We ran HSE06 on a C vacancy near the nitrided SiO2/4H-SiC interfaces on both polar faces (5.8 Å into the 4H-SiC from interface 2, the C face, (000-1), of 4H-SiC against nitrided SiO2, at a site bonded to 4 Si) (remark: one site in one model; a metastable level; this method missed its lab check; includes rebonding) and found that its ε_vert(0 → -1) − E_VBM of 4H-SiC is 3.34 eV, its reorganisation energy released in charge state -1 after vertical charge transition from 0 is 0.51 eV, its ε_vert(-1 → 0) − E_VBM of 4H-SiC is 2.09 eV, its reorganisation energy released in charge state 0 after vertical charge transition from -1 is 0.73 eV and its mass-weighted distortion ΔQ (0/-1) is 3.1 amu^½ Å.